Simulation summary

Task: estimate the HSE06 hybrid DFT result for Nb on Zr's site next to Sr on Zr's site in monoclinic ZrO2 (space group P21/c).
Answer: binding energy (positive if they attract) (Nb_Zr(+1) + Sr_Zr(-2) → Nb_Zr–Sr_Zr(-1)) 0.58 eV, binding energy (positive if they attract) (Nb_Zr(0) + Sr_Zr(-2) → Nb_Zr–Sr_Zr(-2)) 0.16 eV and binding energy (positive if they attract) (Nb_Zr(-1) + Sr_Zr(-2) → Nb_Zr–Sr_Zr(-3)) -0.25 eV

Q: What does r2SCAN meta-GGA give for neutral Va_O in strontium calcium iridium oxide (Sr₃CaIrO₆) (space group R3̄c, rhombohedral) (O-rich)?
A: The unrelaxed formation energy is 4.92 eV and the change of net moment is 0.0 μB.